Hf₂Pd₃Au (P4mm); r²SCAN; bulk modulus B_0 175 GPa
Au₂P₂S₆ (C2/m); r²SCAN+rVV10; bulk modulus B_0 28 GPa